Computed values

alpha-quartz GeO₂ in P3₁21, Al_Ge-Hf_Ge associate, charge 0, spin 1/2, about C1 symmetry, nucleus: Ge with 4 O at 1.73 to 1.75 Å, 3.62 Å from the atom with the most spin by DD-PBE0 on HSE06 geometries (remark: HSE06, which gave the structure, may spread the hole too far; the isotropic part lacks core polarization) => ⁷³Ge isotropic HF parameter a 5.98 MHz, anisotropic ⁷³Ge hyperfine coupling constant b (A∥ = a + 2b) -0.11 MHz
diamond-cubic Ge in Fd-3m, S_Ge-Oᵢ associate, at the measured lattice, charge +1, spin 1/2, about C1 symmetry, nucleus: Ge with 4 Ge at 2.44 to 2.45 Å, 6.11 Å from the atom with the most spin by PBEsol on HSE06 geometries (remark: the isotropic part lacks core polarization) => ⁷³Ge isotropic HF parameter a -17.5 MHz, anisotropic ⁷³Ge hyperfine coupling constant b (A∥ = a + 2b) -0.70 MHz